compound & space group & system & functional & result \\
\hline
zincblende magnesium telluride & - & (111)-plane biaxial strain: -3%, cell clamped out of plane & PET-OMAD-S (machine-learned potential) & E(ε) − E(0) 15.32 meV per atom; direction-averaged in-plane stress σ$_{ip}$ (positive for tension) -2.627 GPa \\
Hf$_{2}$GaC & R$\bar{3}$m, no. 166 & ε_[11$\bar{2}$0] = +1.5%, uniaxial & SevenNet-l3i5 (machine-learned potential) & lowest optical-branch frequency at the BZ center (negative for an imaginary mode) 103.8 cm^-1 \\